First-principles data

Formula, Functional, First level above the valence edge [eV], Last level's depth under the conduction edge [eV], Log10 of the dark current [A/cm²]
O in a 8 µm thick Si layer doped to 3 × 10¹⁴ cm⁻³, "VASP (PBE, full mesh)", 0.900, 0.254, -19.1
"Te–Sn in 4 µm of silicon, doped to 6.2e14 cm⁻³", "VASP (PBE, full mesh)", 0.551, 0.334, -17.3